First-principles data

crystal & symmetry & case & functional & result \\
\hline
Ge$_7$C & P$\bar{4}$3m & - & PBE & lattice constant a 5.486 Å \\
GeAsSe & - & substitutional aluminum impurity at the germanium site (site 2 of 2) in a sheet, substituted fraction x = 1/8 & vdW-DF-cx & electron work function 5.68 eV \\